DFT results

Q: What does r2SCAN with HSE06's shift give for amorphous Ge-Se-Te (29 at.% Se and 29 at.% Te, balance Ge) (remark: a learned potential made the glass; this method failed a lab check: Tauc gap, between like materials)?
A: The calculated Tauc gap is 0.680 eV.

Q: What does r2SCAN with HSE06's shift give for amorphous SiAlON (24.5 at.% Si, 15.7 at.% Al, 34.7 at.% O and 25.1 at.% N) (remark: a learned potential made the glass)?
A: The calculated Tauc gap is 5.18 eV and the refractive index at 633 nm is 1.785.